Computed values

formula, symmetry, system, method, remark, result
quartz (silica), "P3221, No. 154", "(Mg(Si) + Mg(Si)) complex, minimum-energy configuration at every charge state", HSE06, depends on the cell's size; not checked against measurements, pressure coefficient of the transition level's height above the valence band (-1/-2) -50 meV/GPa; pressure coefficient of the transition level's depth below the conduction band (-1/-2) 155 meV/GPa
hexagonal La2O3, P-3m1, "N on O's site next to Zr on La's site, in its lowest form at each charge", HSE06, an unsure charge correction; its two charges lie on unlike sites or axes; not checked against measurements, pressure coefficient of the transition level's height above the valence band (+3/0) -15 meV/GPa; pressure coefficient of the transition level's depth below the conduction band (+3/0) 20 meV/GPa
rhombohedral lanthanum aluminate, -, "Mn(Al) defect, minimum-energy configuration at every charge state", DD-r²SCAN, "rough, as the host's stress is far from linear; not checked against measurements", pressure coefficient of the transition level's height above the valence band (0/-1) 45 meV/GPa; pressure coefficient of the transition level's depth below the conduction band (0/-1) -54 meV/GPa